We ran r²SCAN on Mg on Ti's site in amorphous TiB2 (mean over sites) (remark: not checked against measurements; a learned potential made the glass; other atoms move most in some hops; some hops end in hardly any well; sites were chosen for an easy hop of the host's atom) and found that its barrier to hop into a neighbouring Ti vacancy is 0.77 eV and its activation energy of the vacancy hop relative to Ti's own (barrier difference less binding) is -1.09 eV.